compound; symmetry; case; theory; remark; result
SiMe3Cl adsorbed on bare bixbyite Y2O3(111); -; coverage 0.52 per nm², intact; ωB97M-V//r²SCAN+rVV10; "not checked against measurements; at best metastable, as a reacted form is lower in r2SCAN+rVV10"; adsorbate binding energy Eb (more negative = stronger binding) -1.17 eV
gas-phase dissociative ionization e⁻ + MoO2Cl2(NHMe2) → MoO2Cl2 + HNMe2⁺ + 2 e⁻; -; -; r²SCAN-D4//ωB97X-D3(BJ); not checked against measurements; 0 K thermochemical threshold energy 8.85 eV
cubic cobalt silicide (CoSi); No. 198; point defect Co_i; RPBE + dilute-defect thermodynamics; not checked against measurements; effective energy of formation of the defect at low temperature, stoichiometric crystal 4.24 eV
(10-14) facet of NiCl2; -; reaction Ni* + 2 Cl* + PF3(g) → Ni vacancy + NiCl2(PF3)(g) at a top Ni atom (originally bonded to 5 Cl), 1.44 nm² cell; HSE06-D3(BJ)//r²SCAN+rVV10; "not checked against measurements; another spin state is close in energy"; energy change of the overall reaction per etched atom 2.72 eV
β-Ga2O3; C2/m; C on O's site, on the O site with 4 Ga neighbours at a mean 2.01 Å, net spin 1 μB at charge -1 and 0 μB at charge -2, in a metastable form at charge -1; r2SCAN; "the host also self-traps holes; from an extrapolated curve; such barriers missed their lab check, and real ones can be far lower"; classical activation energy for hole capture at charge -2, from the CC diagram 0.84 eV
gas-phase dissociative ionization e⁻ + TaF5(NHMe2) → TaF4(NHMe2) + F⁺ + 2 e⁻; -; -; B2GP-PLYP-D3(BJ)//ωB97X-D3(BJ); not checked against measurements; 0 K thermochemical threshold energy 23.72 eV
Rh; Fm-3m; slip by 1/6[11-2] on (111), under 3% tensile strain along the plane's normal, counting the work against that constant stress; RPBE on r²SCAN geometries; not checked against measurements; "unstable stacking energy, atoms relaxed only perpendicular to the fault plane 336 mJ/m²; generalized stacking fault energy (GSFE) at the end of the slip path, relaxed only normal to the fault plane 174 mJ/m²"
orthorhombic Lu3Pd2Ga9 intermetallic; No. 71; r2SCAN structure, axes a < b < c; HSE06; -; "specific Sharvin conductance, (001) plane 0.167 ×10¹⁵ S/m²; specific Sharvin conductance, (100) plane 0.216 ×10¹⁵ S/m²; specific Sharvin conductance, (010) plane 0.180 ×10¹⁵ S/m²; specific Sharvin conductance, (110) plane 0.218 ×10¹⁵ S/m²; specific Sharvin conductance, (101) plane 0.211 ×10¹⁵ S/m²; specific Sharvin conductance, (011) plane 0.191 ×10¹⁵ S/m²"